Calculated properties

[DFT (r2SCAN)] aluminium arsenide, pair made of H at an interstitial site and O at the As position, charge 0, Cs symmetry, local vibrational mode: the 3rd highest of 10 found about its light atoms, a bend or wag of H across its bonds to Al and Al (remark: further local modes may be missing): harmonic frequency = 627 1/cm, harmonic vibrational frequency (64-site supercell, single k-point) = 625 1/cm, harmonic frequency ω with the defect oxygen atom labeled as ¹⁸O instead of ¹⁶O = 624 1/cm
[B2GP-PLYP-D3(BJ)//ωB97X-D3(BJ)] gas-phase dissociative electron attachment e⁻ + ZrCl3(Me-amd) → ZrCl2(Me-amd)⁻ + Cl, Me-amd: N,N'-dimethylacetamidinato (remark: not checked against measurements; a ground state's spin is unsure): minimum energy thermochemically required for the reaction at 0 K = 4.51 eV
[r²SCAN+rVV10//rev-vdW-DF2] *CH3NH → *CH3N + *H on the Al/Co-terminated CoAl(110) facet (remark: the same calculation in rev-vdW-DF2 missed its lab check; the slab's lower magnetic state isn't used): reaction barrier measured from the adsorbed reactant = 0.45 eV
[r²SCAN + Landauer transport] hcp Ru(0001) / 7 atomic planes of Ta-terminated WC-type TaN(0001) / hcp Ru(0001) junction, listed from the bottom up, matched at 16:13:16 surface cells, strained by up to 1.4%, each crystal's close-packed rows turned from the last one's by 14° then 14° (remark: this method missed its lab check on sharp joins of pure metals; an idealized interface): specific resistance = 40.1 fΩ m², average electron reflection coefficient = 98.5 %, ballistic Landauer conductance per unit area = 0.02458 ×10¹⁵ S/m²
[r²SCAN + T-matrix and Boltzmann transport] β-trisilicon tetranitride, O at the N position, 2c (on the threefold axis) N site, charge -1, no free-carrier scattering, 1e20 defects/cm³, 300 K, relaxation-time approximation (remark: this method missed its lab check on dopants that give free carriers; the defect's scattering is probably a little low; this method makes the pure crystal's conductivity far too high): upper cutoff frequency for 50% of the cumulative phonon thermal conductivity = 3.5 THz, Λ_ph at 50% cumulative κ_ph = 430 nm
[r²SCAN-D4//ωB97X-D3(BJ)] the gas-phase ion-pair formation e⁻ + GeCl(OEt) → Ge(OEt)⁺ + Cl⁻ + e⁻ (remark: not checked against measurements): minimum energy thermochemically required for the reaction at 0 K = 7.21 eV
[DFT (r2SCAN)] amorphous In-Ga-Zn-O (In:Ga:Zn = 1:3:6), O atom (bonded to 3 Zn; 3.04 Å from the defect) at interstitial H (charge -1; as a hydroxyl; nearest metals Ga at 2.3 Å, Zn at 2.4 Å, Zn at 2.7 Å, Zn at 2.8 Å and In at 3.0 Å) (remark: not checked against measurements; a learned potential made the glass; metals trap two of the electrons, and in HSE06 such forms are almost never as stable as charge +1; without the cell's charged background, about 0.2 eV higher per unit of positive charge; with the core hole its sign may differ): ΔE_B(O 1s, initial state) with respect to the pristine-film O average = -0.45 eV, initial-state O 1s core-level shift (CLS) from the same atom's binding energy in the pristine structure = 0.24 eV
[transition-state theory on optB88-vdW//r²SCAN+rVV10] amorphous TiO2 surface bearing 4.1 OH groups per nm², reaction MoCl5 → MoCl4* + Cl* at a full inhibitor layer of bis(dimethylamino)dimethylsilane (bound by SiMe2(NMe2)2 + H* → SiC4H12N* + C2H7N; 2.0 per nm²), 1.46 nm² cell, gas at 10 Pa (remark: not checked against measurements; one patch of a glass that a learned potential made; the adsorbed precursor is ionized, so this holds only at about one per cell; with estimated vibrations): log k (base 10, k in s⁻¹) for the surface reaction from the adsorbed state at 400 °C = 8.9
[transition-state theory on r²SCAN+rVV10] bare molybdenum(110), MoOF4 adsorbed on a full inhibitor layer of aniline (bound by aniline → C6H6N* + ½ H2; 2.6 per nm²), less one molecule per cell,, 1.54 nm² cell, gas at 10 Pa (remark: not checked against measurements; with estimated vibrations): log10 of the equilibrium site occupancy (fraction of sites) by the intact molecule at 400 °C, neglecting reactions = 0.0
[RPBE] O* on clean W(110), coverage 0.88 per nm² (remark: the same calculation in r2SCAN+rVV10 missed its lab check): adsorption energy (negative if bound) = -6.75 eV, energy of adsorption from half an isolated O2 molecule = -3.85 eV
[PBEsol on rescaled r²SCAN geometries] TiN (Fm-3m), free-standing 0.61 nm thick (111) film, 5 atomic layers, both faces Ti-terminated (remark: not checked against measurements): energy per atom relative to the bulk crystal at 0 K (excess atoms referenced to Ti metal) = 0.379 eV per atom, excess energy per unit nominal surface area at 0 K with metallic titanium as the reference for surplus atoms = 1.98 J m⁻²
[scalar-relativistic MP2] free pair of neutral ruthenium and rhodium atoms, lowest electronic state found, relative to the separate atoms (remark: not checked against measurements; far from CCSD(T), as second order isn't enough): interaction energy ΔE_int at 1.4 Å = 18.94 eV, interaction energy ΔE_int at 1.5 Å = 8.376 eV, interaction energy ΔE_int at 1.6 Å = 2.044 eV
[LAK + Boltzmann transport with a constant relaxation time] tetragonal Ti2ReB2 (P4/mbm, no. 127), r2SCAN structure (remark: the same calculation in r2SCAN missed its lab check on Hall coefficients for a constant mean free path; a component's sign depends on the scattering that is assumed; so anisotropic that a polycrystal's value can lie far from the mean): ordinary Hall coefficient for B ∥ a and ω_cτ ≪ 1 at 295 K (R_H < 0 for electrons) = 0.423 ×10⁻¹⁰ m³/C, low-field ordinary Hall coefficient R_H at 295 K for B ∥ c = 2.15 ×10⁻¹⁰ m³/C, direction-averaged ordinary low-field Hall coefficient R_H at 295 K (negative for electrons) = 1.00 ×10⁻¹⁰ m³/C
[harmonic transition-state theory on RPBE//rev-vdW-DF2] the reaction Cu(hfac)2* → Cu(CF3C(O)CC(CF3)O)(hfac)* + H* on Al-terminated θ-CuAl2(001) precovered with 0.5 hfac per nm², 1.83 nm² cell, hfac: hexafluoroacetylacetonate (remark: an adsorbed state may be short-lived; it may split as it lands; the surface itself rearranges; may be too fast, as any rise to the separated fragments isn't counted): log10 k_fwd (s⁻¹) at 200 °C = -10.7, log10 k_fwd (s⁻¹) at 300 °C = -6.5, log10 k_fwd (s⁻¹) at 400 °C = -3.5
[r²SCAN+rVV10] wurtzite GaN with As on 8.33% of the anion sites, stress-free, Ga48N44As4 cell, lowest unconstrained path found for polarization reversal in 48 formula units: V/N_cation at the transition state = 24.71 Å^3, (c/a)_TS = 1.654, calculated energy band gap (at the transition state) = 1.66 eV
[harmonic transition-state theory on optB88-vdW//rev-vdW-DF2] CHC(C)NCHC* dissociation into CCHNCC* and CH* on Ni(111) (remark: the same calculation in rev-vdW-DF2 missed its lab check on barriers): log10 k_fwd (s⁻¹) at 200 °C = 6.3, log10 k_fwd (s⁻¹) at 300 °C = 7.5, log10 k_fwd (s⁻¹) at 400 °C = 8.4, log10 of the reverse rate constant in s⁻¹ at 300 °C, per site at unit coverages = 4.7
[ωB97M-V//ωB97X-D3(BJ)] gaseous CuO, name: copper monoxide (remark: not checked against measurements; unsure, as CCSD(T) disagrees): adiabatic electron affinity E_ea = 1.38 eV, vertical detachment energy (VDE) of the anion = 1.40 eV
[DFT (PBEsol)] 16-formula-unit anatase TiO2 cell containing 4 Al_Ti and 2 oxygen vacancies (V_O), lowest arrangement found, stress-free, space group P-1, the ideal anatase cell's axes a ≤ b, single domain at 0 K and fixed strain (remark: the same calculation in r2SCAN+rVV10 missed its lab check; a lower form of the anatase cell exists): relative permittivity ε_r in the b direction from the D–E chord between ±1 MV/cm = 24.7, induced polarization ΔP along b at E = 1 MV/cm = 2.10 μC cm⁻², volumetric capacitive energy density at 1 MV cm⁻¹ along b = 1.05 J/cm³
[RPBE ΔSCF on r²SCAN+rVV10 geometries] bare Co(0001), surface Co atom (bonded to H and 9 Co; level with the adsorbate-free surface's top heavy atom; one of 2 alike) beside reacted B2H6 (split into B2H5 (on Co) and H (on Co)), coverage 1.19 per nm² (remark: its lab check passed, but had no case like this; other products may be lower; about the mean of a spin-split line): ΔBE(Co 2p3/2) vs. the substrate peak = -0.13 eV
[r²SCAN+rVV10] hydroxylated monoclinic ZrO2(-111), with 2.3 terminal OH, 2.3 bridging OH and 2.3 H2O per nm², reaction O-H* + GaMe3 → O-GaMe2* + CH4 (first ligand exchange), 1.33 nm² cell (remark: not checked against measurements): reaction energy from separated reactants to separated products = -2.05 eV, energy of the adsorbed products relative to the separated reactants, before desorption = -2.34 eV, desorption energy of the volatile product = 0.29 eV
[r²SCAN+rVV10] hydrogenated a-SiCN containing 21 atom % H (Si46N32C26H28 supercell), reaction Si-C + HF → Si-F + H-C of one molecule with one Si-C bond, mean over 3 typical bonds (remark: this method missed its lab check on reaction energies; the glass is a bond-switching model; this glass's gap and easiest reactions may be those of defects; many such bonds gave no path): energy of reaction from the separated gas molecule and glass, negative when energetically favored = 0.06 eV
[RPBE//r²SCAN+rVV10] fluorinated (0001)-oriented alpha-phase Al2O3, fluorine areal density 15.3×10¹⁴ cm⁻², reaction Al* + 3 F* + 3 CH3OH(g) → Al vacancy + Al(OCH3)3(g) + 3 HF(g) at a top Al atom (originally bonded to 3 O and 3 F), 1.37 nm² cell (remark: r2SCAN+rVV10 missed its lab check on which materials etch): overall reaction energy, normalised to the number of atoms removed = 4.11 eV
[ωB97M-V//ωB97X-D3(BJ)] Cl⁺ elimination from TiOCl⁺ in vacuum to yield TiO (remark: not checked against measurements): 0 K dissociation energy = 9.52 eV
[scalar-relativistic LDA] free pair of neutral bromine and palladium atoms, lowest electronic state found, relative to the separate atoms (remark: not checked against measurements): interaction energy ΔE_int at 0.3 Å = 9791.4 eV, interaction energy ΔE_int at 0.35 Å = 6576.9 eV, interaction energy ΔE_int at 0.4 Å = 4648.3 eV, interaction energy ΔE_int at 0.45 Å = 3302.9 eV, interaction energy ΔE_int at 0.5 Å = 2351.9 eV, interaction energy ΔE_int at 0.6 Å = 1289.5 eV